r2SCAN+rVV10 gives Ga2GeSe (space group I-42d) (gap: HSE06, wavelength: 589, thickness: 500) a calculated EP at the smallest direct gap of 15.72 eV.
r2SCAN gives ZnLiP (space group F4̄3m, No. 216) (gap: HSE06, wavelength: 589, thickness: 500) a calculated EP at the smallest direct gap of 12.11 eV.
r2SCAN gives Zn₂MgTe₃ (space group Cc, No. 9) (gap: HSE06, wavelength: 365, thickness: 500) a calculated EP at the smallest direct gap of 13.16 eV.
r2SCAN+U gives CeSr₂O₄ (space group Pbam, No. 55) (gap: HSE06, wavelength: 589, thickness: 500) a calculated EP at the smallest direct gap of 0.00 eV.